Calculated properties

At the rev-vdW-DF2//r²SCAN+rVV10 level, the reaction Al(NMe3)* + 3 F* → Al vacancy + AlF3(NMe3)(g) at a top Al atom (originally bonded to 6 F) on alpha-AlF<sub>3</sub> (01-12), 6-fold coordinated site (1.92 nm² supercell) (remark: not checked against measurements; a state may be metastable) shows a desorption energy of the etch product of 4.39 eV. At the r²SCAN-D4/SMD//B3LYP-D4 with no outer waters level, the aqueous ligand exchange reaction [MoO<sub>3</sub>(C<sub>3</sub>H<sub>2</sub>O<sub>4</sub>)(H<sub>2</sub>O)]²⁻ + C<sub>3</sub>H<sub>4</sub>O<sub>4</sub> → [MoO<sub>2</sub>(C<sub>3</sub>H<sub>2</sub>O<sub>4</sub>)(C<sub>3</sub>H<sub>3</sub>O<sub>4</sub>)(OH)]²⁻ + H<sub>2</sub>O (ligand, in any protonation state: malonate) (remark: not checked against measurements, and ωB97M-V/SMD's mean absolute error on binding constants is 9.3 log units) shows a log10 of the equilibrium constant at 25 °C of 6.3. At the PBEsol on r²SCAN geometries level, an added Mo atom in a-Y<sub>2</sub>Si<sub>2</sub>O<sub>7</sub> (total charge +3, E<sub>F</sub> halfway between the band edges, sample mean over cells with the metal at each cell's lowest-energy site) (remark: not checked against measurements; a learned potential made the glass) shows a solution energy (against bulk Mo) of 3.00 eV and a solution energy (against a free Mo atom) of -4.12 eV. At the r²SCAN level, interstitial Ti in Si-rich a-SiN:H (13 at.% H) (total charge +4, E<sub>F</sub> halfway between the band edges, sample mean over cells with the metal at each cell's lowest-energy site) (remark: not checked against measurements; the glass is a bond-switching model; charge or spin leaves the guest in some cells; an electronic state is unsure; the guest binds to a flaw of the glass in some cells) shows a solution energy (against bulk Ti) of 6.09 eV and a solution energy (against a free Ti atom) of 1.45 eV. According to HSE06, nickel on the lanthanum site (Ni<sub>La</sub>) in hexagonal lanthanum(III) oxide (M<sub>tot</sub> = 3 μ_B at q = 0, M<sub>tot</sub> = 2 μ_B at q = -1) (remark: such energies were too low in their lab check) has a vertical emission energy if radiative (electron capture at charge 0) of 2.23 eV and a vertical photoionization energy (electron release from charge -1) of 4.88 eV. According to PBEsol, Zr substituting for Cu at the (211) twin boundary in θ-CuAl2 (one solute atom per 0.74 nm²) (remark: not checked against measurements; a lower, rearranged form isn't counted; may depend strongly on the coverage) has a Rice-Wang change in the work of separation per solute atom (negative if embrittling) (solute at its most stable site on either fracture surface) of -0.64 eV. According to r²SCAN, interstitial antimony diffusion in c-boron nitride (path: the lowest for long-range travel, charge -1) (remark: not checked against measurements) has a migration barrier of 5.69 eV. According to r²SCAN ΔSCF on r²SCAN+rVV10 geometries, an O atom (bonded to H and C, and to Hf of the surface; donating an H bond to O) of intact adsorbed HCOOH on clean monoclinic HfO<sub>2</sub>(001) surface (coverage = 0.95/nm2) (remark: its lab check passed, but had no case like this; the surface is metastable, as it has a lower form; at best metastable, as a reacted form is lower; a bond of the surface opens) has a core-level O 1s binding energy (from the vacuum level of the adsorbate-free surface, calibrated to one measured line) of 538.89 eV, a core-level O 1s binding-energy shift (relative to the substrate's own line) of 2.84 eV, an initial-state part of the O 1s shift (relative to the substrate's own line) of 1.56 eV and a final-state (screening) part of the O 1s shift (relative to the substrate's own line) of 1.28 eV.